Simulation summary

Crystal	Symmetry	experiment	Functional	Remark	Result
Hf2ZrVN4	No. 99	-	PET-OMat-S (machine-learned potential)	not the ground state	VRH shear modulus G 129.3 GPa; Hill-averaged Young's modulus 329.2 GPa; elastic stiffness constant C11 417.2 GPa; elastic stiffness constant C12 210.5 GPa; elastic stiffness constant C13 104.2 GPa; elastic stiffness constant C33 500.1 GPa
kesterite Cu2ZnSnSe4	No. 82	band gap = 1.0 eV (direct)	B3PW91	-	calculated min. direct gap 1.018 eV